Computed values

binary-encounter-Bethe (BEB) theory on Hartree-Fock orbitals with an ωB97M-V threshold gives gaseous Cr(CO)3 (name: tricarbonylchromium) (remark: not checked against measurements; Hartree-Fock's electronic state may differ from DFT's; a ground state's spin is unsure) a peak total electron-impact ionization cross section of 11.3 Å² and an electron energy at the peak of the ionization cross section of 94 eV.
binary-encounter-Bethe (BEB) theory on Hartree-Fock orbitals with an ωB97M-V threshold gives gaseous CuF (name: copper monofluoride) (remark: not checked against measurements; its ionization threshold is unsure; Hartree-Fock's electronic state may differ from DFT's) a peak total electron-impact ionization cross section of 4.48 Å² and an electron energy at the peak of the ionization cross section of 136 eV.